DFT results

MgZn₃Se₄ (space group No. 215), Ru(Mg), ordered alloy
functional: r²SCAN
closest ruthenium–selenium distance, charge state +2: 2.39 Å
off-centre displacement of the Ru atom at charge +2: 0.02 Å
closest ruthenium–selenium distance, charge state +1: 2.41 Å
off-centre displacement of the Ru atom at charge +1: 0.12 Å
closest ruthenium–selenium distance, charge state -1: 2.54 Å
off-centre displacement of the Ru atom at charge -1: 0.01 Å